Calculated properties

aluminium nitride, zinc–zinc defect pair (Zn_Al–Zn_Al), charge -1, spin 1/2, about Cs symmetry, nucleus: Al with 4 N at 1.86 to 1.90 Å, 1.86 Å from the atom with the most spin, mean of 2 alike; DFT-HSE06 (remark: the isotropic part lacks core polarization); ²⁷Al isotropic hyperfine coupling constant: -22.7 MHz; ²⁷Al anisotropic hyperfine constant b (A∥ = a + 2b): 0.54 MHz
α-Al2O3 in R-3c, interstitial Rh, charge +1, spin 1, about S6 symmetry, nucleus: Al with 6 O at 1.83 to 2.06 Å, 2.84 Å from the atom with the most spin, mean of 6 alike; DFT-HSE06 (remark: the isotropic part lacks core polarization); ²⁷Al isotropic hyperfine coupling constant: -1.59 MHz; ²⁷Al anisotropic hyperfine constant b (A∥ = a + 2b): 0.67 MHz